formula  symmetry  case  method  remark  total spin magnetic moment of the cell [Bohr magnetons]  maximum atom-resolved spin moment [Bohr magnetons]
Na$_{2}$CsH$_{3}$  No. 71  Pb-for-Na substitution (Pb$_{Na}$), 1 in 18  r2SCAN  -  1  0.068
Cl5 Cs2 O1 Ta1  I4mm, tetragonal  neutral V_Cs, 36 atoms/cell  SOGGA11  -  0.999  0.155
GaTlF$_{6}$  No. 148  Zn-for-Ga substitution (Zn$_{Ga}$), 1 in 4  r2SCAN  -  1  0.247
ilmenite-type nickel titanium trioxide  -  Ir-for-Ti substitution (Ir$_{Ti}$), 1 in 8  DD-r2SCANH  not the ground state  15  1.692
delafossite LaCuO2  R-3m  H substituting for O, 1 in 16  r2SCAN+D4  doubtful  0.384  0.012
cubic Hf3N4  I-43d  Mn substituting for Hf, 16.7% Mn  SCAN+rVV10  -  3  2.698
Cd$_{7}$S$_{2}$Te$_{5}$  No. 160  neutral Cd vacancy (V$_{Cd}$) (site 3 of 7), 42-atom cell  r2SCAN+D3(BJ)-ATM  doubtful  0.232  0.091
chalcopyrite CuGaS2  I-42d  Sb substituting for S, 1 in 16  AM05  doubtful  0.066  0.023